Compound; Case; Theory; Remark; Result
noncrystalline SiO2 surface with 4.1 OH per 100 Å²; "etch step (*O)SiF3 + MeOH(g) → *OH + SiF3(OCH3)(g) (MeOH breaking the last Si-O back bond; once the site has reacted with 2 HF), at the Si that starts bonded to F at 1.56, F at 1.57, F at 1.57 and O at 1.60 Å, whose 1.60 Å bond breaks, 1.45 nm² cell"; HSE06-D3(BJ)//r2SCAN+rVV10; "not checked against measurements; one patch of a glass that a learned potential made; one site of one small amorphous model; the surface is metastable, as it has a lower form"; "E_ads of the reactant (negative if bound) -0.65 eV; reaction energy ΔE_r (free reactants → free products) 0.34 eV; E(separated products) − E(separated reactants) at the best site found 0.14 eV; ΔE_rxn from isolated reactants to adsorbed products (before desorption) -0.33 eV"
Si(111), with one OH on each top Si atom; reaction O-H* + HfCl4 → O-HfCl3* + HCl (first ligand exchange), 1.15 nm² cell; RPBE//r2SCAN+rVV10; not checked against measurements; "reactant adsorption energy (negative if bound) 0.71 eV; net reaction energy including product desorption, from separated reactants to separated products 0.07 eV; energy of reaction from isolated reactants to adsorbed products, before any product desorbs 0.56 eV; energy cost of desorbing the gaseous product from the surface -0.49 eV"